First-principles data

We ran GGA-PBEsol on orthorhombic KTaB2O6 in Cmc2_1 and found that its formation energy per atom is -2.54 eV/atom.
When Ba5NiCu4 in Cmcm is calculated with r²SCAN, the formation energy per atom is 0.03 eV/atom.
We ran r2SCAN+rVV10 on trigonal Zn2In2Se5 in P-3m1 (nonmagnetic calculation) and found that its formation energy per atom is -0.65 eV/atom.
When Hg4Zr8N7 in P-3m1 is calculated with r²SCAN, the formation energy per atom is -1.45 eV/atom.
When monoclinic Cs2W3O8F4 in C2 is calculated with r²SCAN, the formation energy per atom is -2.61 eV/atom.
We ran r2SCAN+rVV10 on monoclinic MgHg4SeS4 in P2_1 and found that its formation energy per atom is -0.48 eV/atom.
When trigonal NaCa4AlSn3Te4O24 in P312 is calculated with r2SCAN+rVV10, the formation energy per atom is -2.10 eV/atom.
We ran r²SCAN on triclinic Ni28Pt4Ge30BAs in P1 and found that its formation energy per atom is -0.27 eV/atom.